| compound | symmetry | functional | result |
|---|---|---|---|
| monoclinic C12H10Se2 | P2_1/c | HSE06+D3 | calculated band gap 2.94 eV |
| cubic KYHfTiO6 | F-43m | r2SCAN meta-GGA | density 5.968 g/cm³; mean distance to the nearest neighbour 2.119 Å; lattice constant a 7.943 Å; mean distance from the Y site to its 12 nearest neighbours 2.809 Å |